r²SCAN ΔSCF on r²SCAN+rVV10 geometries gives a surface Zr atom (bonded to 6 O, and to S of the adsorbate; 1.3 Å below the adsorbate-free surface's top heavy atom) beside reacted MeSH (split into CH3S (on Zr) and H (on O)) on clean monoclinic ZrO2(-111) surface (adsorbed at a surface density of 0.75 × 10¹⁴ per cm²) (remark: its lab check passed, but had no case like this; its calibration, in a metal, may not carry over; other products may be lower; less sure for a transition metal in a compound) a Zr 3d5/2 core-level binding energy (CLBE, from the surface's pre-adsorption vacuum level, aligned to one measured peak) of 186.54 eV.